Computed values

NpIr₂ [Fd3̄m, #227], Hf_Np center, 1 in 8 / HSE06 / density of states within about 0.4 eV of the Fermi level 0.645 states/eV per atom / spin polarisation near the Fermi level 13.77 % / net spin moment of the cell 23.94 μB / largest spin moment on one atom 3.559 μB
Ti₄N₂PSb [P6̄m2, #187], Se_P center, 1 in 4 / v2-sregTM / density of states within about 0.4 eV of the Fermi level 0.520 states/eV per atom
Mo₂S₃Te [Pmm2, #25], Bi_Mo center (site 4 of 4), 1 in 8 / vdW-DF-C09 (remark: doubtful) / net spin moment of the cell 0.280 μB / largest spin moment on one atom 0.075 μB
Mg3MnN3 [Cmcm], neutral Mg vacancy (5-fold site), 28-atom cell / BEEF-vdW / net spin moment of the cell 2 μB / largest spin moment on one atom 1.827 μB
Y4Zn3Al [Pmmm], Zr substituting for Y (next to 2 Al and 6 Zn), 1 in 16 / r2SCAN / density of states within about 0.4 eV of the Fermi level 0.678 states/eV per atom
Cd2Zn4SeTe5 [P3m1], neutral Cd interstitial, 36-atom cell / PBEsol / largest shift of a host atom 0.158 Å
Tl₂CdTiO₄ [I4̄, #82] / r2SCAN50+SOC / theoretical band gap 5.31 eV
Ag2CuInSe4 [I-42m], (100) surface, 7.1 Å film / PBEsol / surface energy 0.22 J/m²
tetragonal KNbO₃, Ru_Nb center, 1 in 8 / HSE06 (remark: doubtful: it includes the strain energy of another functional's geometry) / substitution energy 7.23 eV
Cd₅HgSe₆ [Cm, #8], As_Se center (site 4 of 6), 1 in 18 / HISS / theoretical gap between filled and empty levels 0.718 eV / net spin moment of the cell 1 μB / largest spin moment on one atom 0.412 μB
Y₄IrAg₃ (110) surface [P4/mmm, #123], 12.4 Å film / r2SCAN+rVV10 / work function 3.46 eV
MgSnP₂O₈ [C2/m, #12], As_P center, 1 in 6 / r2SCAN / theoretical widest gap near the Fermi level 3.532 eV / theoretical gap between filled and empty levels 3.532 eV
Sr₂NH (112̄0) surface [R3̄m, #166], 13.2 Å film / PBEsol+D3(BJ) / electron affinity 1.40 eV
SrCa5Te6 [C2/m], Se substituting for Te (site 1 of 2), 1 in 18 / HISS / theoretical widest gap near the Fermi level 2.700 eV / theoretical gap between filled and empty levels 2.700 eV
KLuW₂O₈ [C2/c, #15] / DD-PBE0 / theoretical widest gap near the Fermi level 5.745 eV / theoretical gap between filled and empty levels 5.745 eV
YScCu₂O₂Se₂ [P4mm, #99], V_Se⁰ center (site 1 of 2), 32-atom cell, from the pure elements / HSE06 (remark: doubtful: it includes the strain energy of another functional's geometry) / formation energy 2.43 eV
MgHf₂Ni₉ [C2/m, #12], Co_Ni center (site 2 of 3), 1 in 27 / MACE-MPA-0 (machine-learned potential) / substitution energy 0.24 eV
Cs2TlCl5 [I4mm], neutral Cl vacancy (1-fold site), 32-atom cell / r2SCAN+rVV10 / net spin moment of the cell 1 μB / largest spin moment on one atom 0.242 μB
CaGa3Al [I4mm], neutral Ga-on-Al antisite, 25-atom cell / r2SCAN / density of states within about 0.4 eV of the Fermi level 0.204 states/eV per atom
sodalite-type Ca₄Al₆O₁₃, Sb_Ca center, 1 in 8 / r2SCAN0 / theoretical widest gap near the Fermi level 2.685 eV / theoretical gap between filled and empty levels 0.000 eV / net spin moment of the cell 1 μB / largest spin moment on one atom 0.507 μB
LaHfRh₂ [P4/mmm, #123], V_Hf⁰ center, 32-atom cell / r2SCAN+D3(BJ)-ATM / density of states within about 0.4 eV of the Fermi level 0.695 states/eV per atom
CaFeNiAs₂ [I4̄m2, #119] / PBEsol (remark: not the ground state) / density of states within about 0.2 eV of the Fermi level 0.560 states/eV per atom / spin polarisation near the Fermi level 7.32 % / shear modulus (Hill average) 50.84 GPa / Young's modulus (Hill average) 128.4 GPa / elastic constant C11 180.4 GPa / elastic constant C12 44.34 GPa
CoCuInBi (110) surface [Pmc2₁, #26], 6.4 Å film / BEEF-vdW / density of states within about 0.2 eV of the Fermi level 0.750 states/eV per atom / spin polarisation near the Fermi level -42.65 % / largest spin moment on one atom 1.184 μB
BaRh₂GaAs (100) surface [I4mm, #107], 4.2 Å film / PBEsol / work function 4.48 eV
Rh₂ZnGe (110) surface [Fm3̄m, #225], 4.2 Å film / optB88-vdW / work function 4.99 eV
InGaP₂ [R3̄m, #166], V_P⁰ center (next to 1 P), 32-atom cell / r2SCAN / largest shift of a host atom 1.479 Å
Fe3Al [Fm-3m], Cu substituting for Fe (next to 8 Fe), 1 in 24 / PBEsol+DMFT / largest lasting moment of a d shell in the paramagnet 2.314 μB / largest instantaneous moment of a d shell 2.611 μB
MnCu₂In (110) surface [Fm3̄m, #225], 4.3 Å film / AM05 / work function 4.19 eV
In₂Ga₂PSb₃ [Cm, #8] / HSE06 / theoretical gap between filled and empty levels 0.000 eV
TaCo2P2 [P-3m1], As substituting for P, 1 in 12 / HSE06 / density of states within about 0.4 eV of the Fermi level 0.354 states/eV per atom
CaCoF₄ (001) surface [I4₁/a, #88], 8.2 Å film / HSE06 / surface energy 0.48 J/m²
Mo2Ga2C [P63/mmc], Zn substituting for Mo, 1 in 16 / r2SCAN (remark: doubtful) / substitution energy 1.50 eV